Calculated properties

Calculations on a Si dangling bond (backed by two Si and one Ge, a centre of the Pb family) near the interface of SiO$_{2}$ layer on Si$_{0.75}$Ge$_{0.25}$(001) strained to match silicon in-plane (0.9 Å into the Si0.75Ge0.25 from interface 1, total charge 0, reaction: Si-H → H in one of that atom's back bonds) with HSE06 (remark: one path at one site in one model; this method missed its lab check) yield a forward activation energy of 1.76 eV, a reverse reaction barrier of 0.09 eV and a ΔE = E$_{final}$ − E$_{initial}$ of 1.67 eV.